[HSE06-D3(BJ)//r²SCAN+rVV10] non-crystalline Al2O3 with 7.2 surface OH groups per square nanometer, reaction O-H* + Mo(PhEt)2 → O-Mo(PhEt)(PhEt·H)* (Mo(PhEt)2 = bis(ethylbenzene)molybdenum) at a full inhibitor layer of (dimethylamino)trimethylsilane (bound by SiMe3(NMe2) + H* → SiC3H9* + C2H7N; 2.7 per nm²), less one molecule per cell,, 1.11 nm² periodic slab model (remark: not checked against measurements; one patch of a glass that a learned potential made; the slab has a lower form): transition-state energy (relative to the separated reactants) = 0.93 eV, shift of the transition-state energy by the inhibitor (inhibited less uninhibited surface, each at its best site) = 0.57 eV, reaction energy (from the separated reactants to the adsorbed products) = 0.28 eV
[r²SCAN on r²SCAN+rVV10 geometries] BPSG oxide with atomic ratios B/Si = 3/14 and P/Si = 2/14 (simulation cell Si28B6P4O75), reaction P-O + H2 → P-H + H-O of one molecule with one P-O bond, attack on P in one PO4 unit, breaking a representative 1.56 Å bond to the O that bridges 1 P and 1 Si at 143° (remark: barely checked against measurements; the glass is a bond-switching model; other bonds change too; probably about 0.2 eV too low, to judge by coupled cluster on molecules; the highest of 2 saddles; the H passes by way of another atom; a higher saddle may lie on the way): transition-state energy (relative to the free gas and the empty glass) = 2.27 eV, activation barrier (from the molecule's lowest state beside the bond) = 1.89 eV
[rev-vdW-DF2//r²SCAN+rVV10] bare Ru(0001), reaction HfCp(OMe)3 → Hf(C5H5)(OMe)2* + OMe* (HfCp(OMe)3 = (cyclopentadienyl)trimethoxohafnium) at a full inhibitor layer of acetic acid (bound by AcOH → C2H3O2* + ½ H2; 7.6 per nm²), 1.57 nm² cell (remark: not checked against measurements; from a constrained structure, not a true saddle; the inhibitors move aside, over an unknown barrier): transition-state energy (relative to the separated reactants) = 4.06 eV, activation barrier (from the adsorbed state) = 4.51 eV, shift of the transition-state energy by the inhibitor (inhibited less uninhibited surface, each at its best site) = 5.92 eV
[r²SCAN+rVV10] amorphous HfO2 with 6.7 OH per nm², reaction [C4H9S]* + Hf(MeCp)2Me(OMe) → Me* + [C4H9S]Hf(MeCp)2(OMe) (Hf(MeCp)2Me(OMe) = methoxo(methyl)bis(methylcyclopentadienyl)hafnium) at a full inhibitor layer of butanethiol (bound by BuSH + OH* → C4H9S* + H2O; 3.3 per nm²), less one molecule per cell,, 1.19 nm² cell (remark: not checked against measurements; one patch of a glass that a learned potential made): transition-state energy (relative to the separated reactants) = 0.49 eV, activation barrier (from the adsorbed state) = 1.39 eV, reaction energy (from the separated reactants to the adsorbed products) = 0.47 eV, reaction energy (from the separated reactants to the separated products) = 1.57 eV
[optB88-vdW//r²SCAN+rVV10] amorphous Si3N4 with 4.3 NH2 and 4.3 NH per 100 Å² of surface, reaction N-H* + Ru(cymene)(chd) → N-Ru(cymene)(chd·H)* (Ru(cymene)(chd) = (1,3-cyclohexadiene)(p-cymene)ruthenium) at a full inhibitor layer of acetylacetone (enol) (bound by Hacac + NH2* → C5H7O2* + NH3; 3.4 per nm²), less one molecule per cell,, 1.16 nm² periodic slab model (remark: not checked against measurements; a higher saddle may lie on the way; a spectator ligand has slipped on or left its metal; from a constrained structure, not a true saddle; its edge-sharing tetrahedra may be unusually reactive; one patch of a glass that a learned potential made; the slab has a lower form): transition-state energy (relative to the separated reactants) = 3.62 eV, shift of the transition-state energy by the inhibitor (inhibited less uninhibited surface, each at its best site) = 3.33 eV
[optB88-vdW//r²SCAN+rVV10] non-crystalline SiO2 with 4.1 surface OH groups per square nanometer, reaction O-H* + Hf(OiPr)4 → O-Hf(OiPr)3* + iPrOH (Hf(OiPr)4 = tetraisopropoxohafnium) at a full inhibitor layer of bis(dimethylamino)dimethylsilane (bound by SiMe2(NMe2)2 + H* → SiC4H12N* + C2H7N; 2.1 per nm²), 1.45 nm² periodic slab model (remark: not checked against measurements; an unconfirmed saddle; one patch of a glass that a learned potential made; the slab has a lower form): transition-state energy (relative to the separated reactants) = -0.55 eV, activation barrier (from the adsorbed state) = 0.74 eV, shift of the transition-state energy by the inhibitor (inhibited less uninhibited surface, each at its best site) = 1.05 eV
[optB88-vdW//r²SCAN+rVV10] bare Mo(110) surface, reaction Mo(PhEt)2 → C16H19Mo* + H* (by C-H scission; Mo(PhEt)2 = bis(ethylbenzene)molybdenum) at a full inhibitor layer of (dimethylamino)trimethylsilane (bound by SiMe3(NMe2) → SiC5H14N* + ½ H2; 2.0 per nm²), less one molecule per cell,, 1.54 nm² periodic slab model (remark: not checked against measurements; a structure isn't fully relaxed): transition-state energy (relative to the separated reactants) = -2.70 eV, shift of the transition-state energy by the inhibitor (inhibited less uninhibited surface, each at its best site) = 0.16 eV, reaction energy (from the separated reactants to the adsorbed products) = -3.12 eV
[r²SCAN+rVV10] clean TiN(100), reaction [C5H7O2]* + TiCl4 → Cl* + [C5H7O2]TiCl3* at a full inhibitor layer of acetylacetone (enol) (bound by Hacac → C5H7O2* + ½ H2; 3.4 per nm²), less one molecule per cell,, 1.78 nm² periodic slab model (remark: not checked against measurements; from a constrained structure, not a true saddle): transition-state energy (relative to the separated reactants) = -0.83 eV